First-principles data

| Formula | Symmetry | System | Theory | Remark | Surface energy [J/m2] |
|---|---|---|---|---|---|
| GeSi15F64 | P-43m, no. 215 | (110) surface plane | r2SCAN+rVV10 | - | 0.11 |
| MgB2O4 | Pbcn, no. 60 | (001) surface plane | DFT-r2SCAN | - | 0.65 |
| CoMn8Sr8Na7H48 | P1, no. 1 | (01-1) surface plane | DFT-r2SCAN | may be polar | 0.39 |
| Ag8Mg16Ga7AlTe32 | I-42m | (100) surface | DFT-r2SCAN | - | 0.87 |
| Sc3TiO | Pm-3m | (211) surface | r2SCAN+rVV10 | - | 1.77 |
| AgAlSnTe4 (silver aluminum tin telluride) | I-4, no. 82 | (101) surface plane | r2SCAN+rVV10 | may be polar | 0.53 |
| Cu2S (copper sulfide) | P43212, no. 96 | (103) surface plane | DFT-r2SCAN | - | 0.46 |
| Cr-Re compound Cr4Re | I4/m, no. 87 | (001) surface plane | DFT-r2SCAN | - | 2.70 |
| Al2BaSb2O7 | R32, no. 155 | (0001) surface plane | r2SCAN+rVV10 | - | 0.78 |
| Pd5PtSi (palladium platinum silicide) | P4/mmm, no. 123 | (113) surface plane | DFT-r2SCAN | - | 1.69 |
| AlCaSr2O4F | Fmmm, no. 69 | (011) surface plane | DFT-r2SCAN | - | 1.10 |
| V2GaN (vanadium gallium nitride) | P63/mmc, no. 194 | (10-11) surface plane | r2SCAN+rVV10 | - | 2.10 |
| NaMg2Si3O9H | P-1, no. 2 | (001) surface plane | DFT-r2SCAN | - | 0.90 |
| MgIn2S4 | Fd-3m | (100) surface | r2SCAN+rVV10 | - | 0.63 |
| A15 Ta3Sb | - | (321) surface plane | DFT-r2SCAN | - | 2.14 |
| CuZn35O36 (copper zinc oxide) | P3m1, no. 156 | (10-10) surface plane | DFT-r2SCAN | - | 1.06 |
| ScRh4Si2 | Pnma | (210) surface | DFT-r2SCAN | - | 1.99 |
| Y8C3O2 | C2/m, no. 12 | (110) surface plane | DFT (LDA) | - | 1.25 |
| Rh3Te4 (rhodium telluride) | C2/m, no. 12 | (20-1) surface plane | RPBE | - | 0.15 |
| La3AlO6 (lanthanum aluminum oxide) | Cmc21, no. 36 | (221) surface plane | DFT-r2SCAN | may be polar | 1.02 |
| Aurivillius-phase W2Bi2O9 | Pbcn, no. 60 | (211) surface plane | DFT-r2SCAN | - | 0.72 |
| Sc5Sb3 (scandium antimonide) | Pnma, no. 62 | (100) surface plane | r2SCAN+rVV10 | - | 1.21 |
| WSi15N32 | R-3 | (02-21) surface | DFT-r2SCAN | - | 2.18 |
| Sn7PbBe8As12P4 | P1, no. 1 | (12-1) surface plane | DFT-r2SCAN | may be polar | 0.89 |